Computed values

hexagonal Al3Ge2NiSr3 (P-62m) / r2SCAN / a: 7.206 Å / unit cell dimension c: 4.520 Å
bridgmanite (MgSiO3) (Pnma), W substituting for Mg, 1 in 8 / HSE06 / a: 4.987 Å / lattice parameter b: 6.997 Å / unit cell dimension c: 4.849 Å / relative change in volume per atom: 4.665 %
orthorhombic MgO3V (Cmcm), Mn_V, substituted fraction x = 1/8 / HSE06 / a: 5.242 Å / lattice parameter b: 10.06 Å / unit cell dimension c: 5.212 Å / mean distance between the dopant and the closest atom: 1.728 Å / relative change in volume per atom: -0.652 %
Ir7Rh (Fm-3m), Au substituting for Ir (next to 10 Ir and 2 Rh), 1 in 28 / r2SCAN / a: 7.693 Å / mean dopant–neighbour distance over the 12 closest atoms: 2.764 Å / relative change in volume per atom: 0.625 %
monoclinic AlS4Ta (P2/m) / r²SCAN+D3(BJ) / a: 6.020 Å / lattice parameter b: 3.426 Å / unit cell dimension c: 6.219 Å / density: 4.606 g/cc / average nearest-neighbor distance ⟨d_NN⟩: 2.408 Å / mean separation ⟨d⟩ between sulfur and its 3 closest neighbors: 2.430 Å
Ca2RhZn3, slab model of the (10-10) surface, slab thickness of about 9 Å, surface indexed in the ordered cell / PBEsol / a: 5.329 Å / lattice parameter b: 8.879 Å / average nearest-neighbor distance ⟨d_NN⟩: 2.730 Å / distance between the outermost atomic planes: 7.865 Å
monoclinic Al3AsSb2 (Pm), Mg_Al (site 4 of 6), substituted fraction x = 1/12 / r2SCAN / a: 7.385 Å / lattice parameter b: 4.273 Å / unit cell dimension c: 10.44 Å / mean dopant–neighbour distance over the 4 closest atoms: 2.682 Å / relative change in volume per atom: 1.068 %
Hf2InC (R3m), Nb substituting for Hf (site 1 of 2), 1 in 14 / r2SCAN / a: 3.297 Å / unit cell dimension c: 22.26 Å / mean dopant–neighbour distance over the 3 closest atoms: 2.197 Å / relative change in volume per atom: -0.826 %
Sc4SnBiN2 (P-6m2), O substituting for N, 1 in 8 / r2SCAN / a: 3.342 Å / unit cell dimension c: 14.31 Å / mean dopant–neighbour distance over the 6 closest atoms: 2.278 Å / relative change in volume per atom: -0.166 %
Ra2TeF2 (I4/mmm), Sb substituting for Te, 1 in 5 / r2SCAN / a: 4.500 Å / unit cell dimension c: 14.55 Å / relative change in volume per atom: 0.706 %
orthorhombic Ag2ClF2 (Fddd), Te_Cl, substituted fraction x = 1/6 / r2SCAN / a: 7.887 Å / lattice parameter b: 9.089 Å / unit cell dimension c: 9.501 Å / mean dopant–neighbour distance over the 2 closest atoms: 2.646 Å / relative change in volume per atom: 1.222 %
tetragonal Al5CoNi2Ru2 (P4/mmm), Mo_Ru, substituted fraction x = 1/8 / r2SCAN / a: 2.956 Å / unit cell dimension c: 14.26 Å / mean dopant–neighbour distance over the 14 closest atoms: 2.776 Å / relative change in volume per atom: 0.928 %
trigonal AgAu11Ga12Zn6 (P31m) / r2SCAN / a: 6.995 Å / unit cell dimension c: 13.17 Å
PtRu3Al4 (P4/mmm) / r2SCAN / a: 3.011 Å / unit cell dimension c: 11.89 Å / density: 9.338 g/cc / average nearest-neighbor distance ⟨d_NN⟩: 2.566 Å / mean separation ⟨d⟩ between ruthenium and its 8 closest neighbors: 2.574 Å
orthorhombic AuRh3Zn4 (Pmmm), Cd_Au, substituted fraction x = 1/4 / r2SCAN / a: 3.119 Å / lattice parameter b: 4.211 Å / unit cell dimension c: 8.433 Å / mean dopant–neighbour distance over the 14 closest atoms: 2.821 Å / relative change in volume per atom: 0.569 %
orthorhombic Ni3PtRh4 (Pmm2) / r2SCAN / a: 2.660 Å / lattice parameter b: 3.702 Å / unit cell dimension c: 10.55 Å / density: 12.52 g/cc / average nearest-neighbor distance ⟨d_NN⟩: 2.536 Å / mean separation ⟨d⟩ between rhodium and its 12 closest neighbors: 2.648 Å
orthorhombic AuBaScSe3 (Cmcm) / r2SCAN / a: 4.135 Å / lattice parameter b: 14.08 Å / unit cell dimension c: 10.50 Å
trigonal AlF9V2 (P-3m1), Co_V, substituted fraction x = 1/6 / r2SCAN / a: 5.331 Å / unit cell dimension c: 6.531 Å / relative change in volume per atom: -0.559 %
stannite Ag2CdGeSe4, Pb_Ag, substituted fraction x = 1/10 / r2SCAN / a: 5.922 Å / unit cell dimension c: 12.36 Å / mean dopant–neighbour distance over the 4 closest atoms: 2.931 Å / relative change in volume per atom: 2.448 %
monoclinic Ag2Au2LaLi3 (C2/m) / PBEsol / a: 7.718 Å / lattice parameter b: 4.462 Å / unit cell dimension c: 8.970 Å / density: 8.630 g/cc / average nearest-neighbor distance ⟨d_NN⟩: 2.695 Å / mean separation ⟨d⟩ between silver and its 10 closest neighbors: 2.829 Å
orthorhombic CoNiSb2Zr2 (Fdd2), Pt_Co, substituted fraction x = 1/4 / r2SCAN / a: 8.679 Å / lattice parameter b: 8.674 Å / unit cell dimension c: 12.27 Å / mean dopant–neighbour distance over the 8 closest atoms: 2.743 Å / relative change in volume per atom: 2.291 %
tetragonal Cu4MnSe4 (I-42m) / r2SCAN / a: 5.570 Å / unit cell dimension c: 11.25 Å
monoclinic C2N2NiS2 (C2/m), Ga_Ni, substituted fraction x = 1/4 / r²SCAN+rVV10 / a: 10.39 Å / lattice parameter b: 3.659 Å / unit cell dimension c: 6.051 Å / mean dopant–neighbour distance over the 2 closest atoms: 1.976 Å / relative change in volume per atom: 1.306 %
monoclinic AgC4N3 (Cm), Co_Ag, substituted fraction x = 1/4 / r²SCAN+D3(BJ) / a: 11.84 Å / lattice parameter b: 7.594 Å / unit cell dimension c: 6.122 Å / mean dopant–neighbour distance over the 3 closest atoms: 1.952 Å / relative change in volume per atom: -2.649 %
La3Se2S (P-3m1) / r2SCAN / a: 4.256 Å / unit cell dimension c: 10.48 Å
HfTi4N (P-1) / PBEsol / a: 5.172 Å / lattice parameter b: 5.633 Å / unit cell dimension c: 7.055 Å
rhombohedral Se6TaTiZr (R3) / r²SCAN+D3(BJ) / a: 6.240 Å / unit cell dimension c: 18.46 Å / density: 6.353 g/cc / average nearest-neighbor distance ⟨d_NN⟩: 2.587 Å / average interlayer distance d: 6.154 Å
Sc5SiSe5 (C2/m) / r2SCAN / a: 12.22 Å / lattice parameter b: 5.451 Å / unit cell dimension c: 7.694 Å / density: 4.425 g/cc / average nearest-neighbor distance ⟨d_NN⟩: 2.693 Å / β (conventional cell): 108.4 deg
LaYAl2 (I4/mmm) / r2SCAN / a: 5.236 Å / unit cell dimension c: 7.415 Å / density: 4.603 g/cc / average nearest-neighbor distance ⟨d_NN⟩: 3.208 Å / mean separation ⟨d⟩ between aluminum and its 8 closest neighbors: 3.208 Å
monoclinic Nb5P6Ta (C2) / r2SCAN / a: 4.720 Å / lattice parameter b: 11.45 Å / unit cell dimension c: 7.458 Å
monoclinic As6GaIn7Sb2 (Pm) / r2SCAN / a: 10.68 Å / lattice parameter b: 4.357 Å / unit cell dimension c: 10.70 Å
cubic AuFe4Ti (F-43m), W_Ti, substituted fraction x = 1/4 / r2SCAN (remark: doubtful) / a: 6.837 Å / mean dopant–neighbour distance over the 16 closest atoms: 2.855 Å / relative change in volume per atom: -0.727 %